Computed values

[PBEsol] ordered CdS0.4Se0.4Te0.2 in No. 119: directional harmonic mean hole mass ⟨1/m_h*⟩⁻¹ = 0.167 m₀, modulus of rigidity (Hill average) = 15.68 GPa, Young's modulus E in the Hill approximation = 42.82 GPa, c11 = 80.65 GPa, c12 = 33.32 GPa
[HSE06] Ni1 Pt1 Te10 in No. 12: mean atomic volume = 29 Å³ per atom
[PET-OMAD-S (machine-learned potential)] Pt2Mo-type VNi2 in No. 71: min. optical phonon freq. at Γ (imag. as negative) = 186.8 cm-1
[PBEsol0+SOC] ordered Si0.5Ge0.1Sn0.4 in No. 119, pressurized to 4 GPa: calculated smallest direct gap = 1.224 eV
[HISS] SrC2 in C2/c, on the lattice of BaC2: calculated smallest direct gap = 4.909 eV
[PBEsol+DMFT] Mo1 O4 Y1 in No. 15: largest persistent d-electron local moment in the paramagnet = 0.861 μ_B, highest instantaneous on-site magnetic moment of the d electrons = 1.638 μ_B, mass enhancement m*/m = 3.229
[HSE06] In2Al4N3As3 in P3m1: heat of formation = -0.3 eV/atom
[PBEsol] TaNb5Ru2 in I4/mmm: near-Fermi-level density of states (DOS, window half-width ≈ 0.4 eV) = 0.694 states/eV per atom, frequency of the highest optical mode at Γ in the computed cell = 246.0 cm-1, mixing enthalpy with respect to P4/mmm Ta3Ru and P4/mmm Nb3Ru = 6.942 meV atom⁻¹